DFT results

Task: estimate the r²SCAN result for cubic ScNiCuIn (space group F-43m, #216).
Answer: formation enthalpy -0.39 eV per atom

Task: estimate the r²SCAN+U result for orthorhombic titanium(III) phosphate (TiPO4) (space group Pnma, #62).
Answer: mean Bader basin volume V_Bader of Ti 8.7 Å3, mean Bader basin volume V_Bader of P 2.7 Å3 and mean Bader basin volume V_Bader of O 15.1 Å3

Q: What does r²SCAN give for LaPd2In (space group P63/mmc)?
A: The width of the energy range where the principal components of Re ε differ in sign is 0.00 eV and the average interband contribution to Im(ε) in the 800–2500 nm range is 25.

Q: What does r²SCAN give for Nb2Fe3Ru (space group P63/mmc)?
A: The ρλ along the worst axis is 26.2 ×10⁻¹⁶ Ω m².

Q: What does r²SCAN+SOC give for monoclinic NaInP2S7 (space group C2, #5)?
A: The valence-band spin splitting Δ_v is 0.00 meV and the spin splitting Δ_CB is 1 meV.

Q: What does r²SCAN give for alpha-cesium fluorosulfite?
A: The modulus of the sulfur nuclear quadrupole coupling e²Qq/h is 35.5 MHz, the highest zero-field quadrupole resonance frequency of the S nuclei is 19.3 MHz, the O-site V_zz is 9.77 ×10²¹ V/m², the electric field gradient asymmetry η at the oxygen nucleus is 0.60, the modulus of the oxygen nuclear quadrupole coupling e²Qq/h is 6.04 MHz and the highest zero-field quadrupole resonance frequency of the O nuclei is 1.71 MHz.

Task: estimate the r²SCAN shifted to the HSE06 gap result for NZP-type SrTi4(PO4)6.
Answer: long-wavelength limit of the optical refractive index n_∞ 1.82, electronic part of the relative permittivity (ε_el) 3.30, n at 589 nm 1.86, birefringence in the long-wavelength limit 0.011, birefringence at a wavelength of 589 nm 0.010 and Abbe value 24

Q: What does r²SCAN give for tetragonal Sr2Pt3Ga4Ge (space group P-4m2, #115)?
A: The reflectivity at 450 nm is 57 %, the reflectivity at 550 nm is 67 %, the reflectivity at 633 nm is 64 % and the reflectivity at 650 nm is 65 %.

Task: estimate the r²SCAN result for cubic La2Ir2O7 (space group Fd-3m, #227).
Answer: La-site V_zz -19.1 ×10²¹ V/m², electric field gradient asymmetry η at the lanthanum nucleus 0.05, modulus of the lanthanum nuclear quadrupole coupling e²Qq/h 95.2 MHz and highest zero-field quadrupole resonance frequency of the La nuclei 20.4 MHz

Q: What does r²SCAN+rVV10 give for monoclinic SrZr4Te8 (space group C2/m, #12)?
A: The mean Bader basin volume V_Bader of Sr is 20.8 Å3, the mean Bader basin volume V_Bader of Zr is 15.4 Å3 and the mean Bader basin volume V_Bader of Te is 44.7 Å3.

Q: What does r²SCAN+rVV10 give for orthorhombic Tl2PdBr3Cl (space group Amm2, #38)?
A: The mean Bader basin volume V_Bader of Tl is 30.4 Å3, the mean Bader basin volume V_Bader of Pd is 22.3 Å3, the mean Bader basin volume V_Bader of Br is 33.9 Å3 and the mean Bader basin volume V_Bader of Cl is 28.5 Å3.

Task: estimate the r²SCAN+rVV10 result for monoclinic CuPtTe4 (space group P2/m, #10).
Answer: ε′(633 nm) -16 and imaginary dielectric function ε_2(633 nm) 23